{"compound": "Si27C18O45H54 supercell representing low-k OSG (SiCOH) with 2 terminal methyls per 3 Si", "system": "reaction Si-O + HCl → Si-Cl + H-O of one molecule with one Si-O bond, arithmetic mean across 3 typical bonds", "method": "r2SCAN+rVV10", "remark": "this method missed its lab check on reaction energies; the glass is a bond-switching model", "reaction energy relative to the gas-phase molecule and the pristine glass (negative = exothermic) [eV]": 0.43}
{"compound": "gaseous Hf(OH)", "system": "name: hydroxohafnium", "method": "binary-encounter-Bethe (BEB) theory on Hartree-Fock orbitals with an ωB97M-V threshold", "remark": "not checked against measurements; its ionization threshold is unsure; Hartree-Fock's electronic state may differ from DFT's", "Maxwellian EII rate coefficient at kT_e = 2 eV [m³/s]": 2.1e-15, "Maxwellian EII rate coefficient at kT_e = 3 eV [m³/s]": 8.6e-15, "Maxwellian EII rate coefficient at kT_e = 5 eV [m³/s]": 3.1e-14, "Maxwellian EII rate coefficient at kT_e = 10 eV [m³/s]": 9.4e-14}
{"compound": "MoF6 on a free-standing WSe2 monolayer", "system": "molecular adsorption, coverage 0.66 nm⁻²", "method": "HSE06-D3//r2SCAN+rVV10", "remark": "not checked against measurements; the program warned about an electronic state; the gap nearly closes, so it's sensitive to the cell and method", "adsorption energy E_ads (negative = exothermic) [eV]": -0.49}
{"compound": "otherwise H-covered Si(001)-2×1", "system": "reaction SiCl3* + H* → SiCl2* + HCl(g) (elimination from an adsorbed fragment; the group's Cl leaves with the other site's H, and its Si atom bonds to that site) at the two atoms of one dimer (Si-SiCl3 and Si-H), 2.36 nm² cell", "method": "transition-state theory on HSE06-D3(BJ)//r2SCAN+rVV10", "remark": "not checked against measurements", "lg(k/s⁻¹) at 400 °C": -8.3, "lg(k/s⁻¹) at 600 °C": -3.3, "lg(k/s⁻¹) at 800 °C": -0.1, "lg(k/s⁻¹) at 1000 °C": 2.0}
{"compound": "bare Ru(0001) slab", "system": "C atom (in C2H6N; bonded to 3 H and N; one of 2 alike) of reacted W(NtBu)2(NMe2)2 (split into C10H24N3W (on Ru) and C2H6N (on Ru)), surface concentration Γ = 0.63 nm⁻²", "method": "RPBE ΔSCF on r2SCAN+rVV10 geometries", "remark": "its lab check passed, but had no case like this; other products may be lower", "C 1s core-level binding energy relative to EF (calibrated against one experimental peak) [eV]": 285.00}
{"compound": "amorphous In-Ga-Zn oxide (In:Ga:Zn = 1:3:6)", "system": "Zn atom (bonded to 3 O; to 4 O without the defect; 1.62 Å from the defect) at an O vacancy (charge 0; the missing O was bonded to 1 Ga and 3 Zn; nearest metals Ga at 1.6 Å, Zn at 1.6 Å, Zn at 1.9 Å, Zn at 2.5 Å and Zn at 3.3 Å)", "method": "r2SCAN", "remark": "not checked against measurements; a learned potential made the glass; with the core hole its sign may differ", "initial-state ΔBE(Zn 1s) vs. the Zn mean in the defect-free film [eV]": 1.02, "initial-state contribution to the Zn 1s binding energy shift, referenced to the same atom with no defect present [eV]": 0.77}
{"compound": "CH4 adsorbed on the W(110) surface", "method": "detailed balance with unit sticking on r2SCAN+rVV10//rev-vdW-DF2", "remark": "the same calculation in rev-vdW-DF2 missed its lab check on binding energies", "log10 of the rate constant for desorption in s⁻¹ at 200 °C": 11.0, "log10 of the rate constant for desorption in s⁻¹ at 300 °C": 11.0, "log10 of the rate constant for desorption in s⁻¹ at 400 °C": 11.1}
{"compound": "second transition state in the aqueous cleavage of the Si-N bond of Si(OH)2-NH in the ring Si(OH)2NH(SiH2NH)3 (a cluster model of silicon nitride) by OH⁻", "system": "3 further explicit waters, etchant at 1 mol/L, associative path; at this point: H transfer", "method": "B3LYP-D4/C-PCM", "r(Si–N_leaving) [angstrom]": 1.845, "magnitude of the imaginary wavenumber [cm⁻¹]": 607}
{"compound": "bare Pnma-NiSi(010) (shortest cell edge along b)", "system": "surface Ni atom (bonded to 4 Si, and to Mo of the adsorbate; 0.1 Å below the adsorbate-free surface's top heavy atom) beside reacted MoF6 (split into F4Mo (on Ni and Si) and 2 × F (on Si)), surface concentration Γ = 0.89 nm⁻²", "method": "r2SCAN ΔSCF on r2SCAN+rVV10 geometries", "remark": "its lab check passed, but had no case like this; the thin slab distorts; the surface is metastable, as it has a lower form; its calibration, in a metal, may not carry over; other products may be lower", "Ni 2p3/2 core-level binding energy relative to EF (calibrated against one experimental peak) [eV]": 852.89}
{"compound": "amorphous Al2O3 film surface with an areal OH density of 7.2/nm²", "system": "Mo(CO)6 adsorbed on a full inhibitor layer of HCOOH (bound by HCOOH + OH* → CHO2* + H2O; 4.5 per nm²), A = 1.11 nm² per cell", "method": "transition-state theory on r2SCAN+rVV10", "remark": "not checked against measurements; one patch of a glass that a learned potential made; the slab has a lower form; with estimated vibrations", "Arrhenius desorption activation energy of the intact molecule at 250 °C [eV]": 0.47, "log10 of the pre-exponential for desorption of the adsorbed molecule without reaction, in s⁻¹, at 250 °C": 16.4, "log10 k_des (k_des in s⁻¹) for desorption of the intact molecule at 150 °C": 10.8, "log10 k_des (k_des in s⁻¹) for desorption of the intact molecule at 250 °C": 11.9, "log10 k_des (k_des in s⁻¹) for desorption of the intact molecule at 350 °C": 12.6}
{"compound": "gas-phase reaction WF6 + Si(OH)(OSiH3)3 → W(OSi(OSiH3)3)F5 + HF", "system": "second reactant: a molecular model of a lone silanol; surface modeled: silica", "method": "PBE0-D3(BJ)//ωB97X-D3(BJ)", "remark": "not checked against measurements", "ΔrH(298 K) [kJ/mol]": -17.1}
{"compound": "6-atom rhodium nucleus on α-cristobalite SiO2(101) bearing 4.9 single (non-geminal) silanols per nm²", "system": "most stable configuration found, no reaction with the surface", "method": "HSE06+D3(BJ)//r2SCAN+rVV10", "remark": "the same calculation in r2SCAN+rVV10 missed its lab check; may include a change of the surface itself; rests on an intact structure that is metastable against reacting with the surface", "ΔE of fission into supported clusters of size 4 and 2 [eV]": 3.62}
{"compound": "wurtzite zinc monoxide", "system": "Sb_{Zn} defect, charge +2, spin 1/2, about C3v symmetry, nucleus: Zn with 4 O at 1.96 to 2.05 Å, 5.16 Å from the atom with the most spin", "method": "DD-PBE0 on HSE06 geometries", "remark": "this charge is never the stable one", "eQV_zz/h (⁶⁷Zn) [MHz]": 12.7, "net unpaired spin inside the atomic Voronoi polyhedron [electrons]": 0.002}
{"compound": "the gas-phase ion-pair formation e⁻ + WO(OMe)2 → WO(OMe)⁻ + OCH3⁺ (rearranged) + e⁻", "method": "r2SCAN-D4//ωB97X-D3(BJ)", "remark": "not checked against measurements; a ground state's spin is unsure", "reaction threshold energy from thermochemistry at 0 K [eV]": 11.05}
{"compound": "otherwise H-covered AlN(0001)-2×2 with N adatoms", "system": "reaction NH2* + H* → NH3(g) (recombinative desorption) at an adatom and the nearest rest atom (N-H and Al-NH2), in-plane supercell area of 1.00 nm²", "method": "transition-state theory on RPBE//r2SCAN+rVV10", "remark": "r2SCAN+rVV10 missed its lab check on barriers; the products lie above the transition state", "log₁₀[k(1100 °C)/s⁻¹] for the barrier-crossing step": 5.5, "log₁₀[k(1350 °C)/s⁻¹] for the barrier-crossing step": 6.6, "log₁₀[k(1600 °C)/s⁻¹] for the barrier-crossing step": 7.4}
{"compound": "the gas-phase dissociative electron attachment e⁻ + toluene → CH2Ph⁻ + H", "method": "B2GP-PLYP-D3(BJ)//ωB97X-D3(BJ)", "remark": "not checked against measurements", "reaction threshold energy from thermochemistry at 0 K [eV]": 2.91}